Calculations on a sheet of InSbS3 with DFT-PBEsol (remark: doubtful) yield an electron affinity of 4.8 eV.
Calculations on Hf₃PbSe₈ [Cmmm, orthorhombic] (+1.5% strain along [010], no Poisson relaxation) with DFT-PBEsol yield a mean distance to the nearest neighbour of 2.624 Å, a shortest distance from Hf to its first shell of neighbours of 2.566 Å and a longest distance from Hf to its first shell of neighbours of 2.771 Å.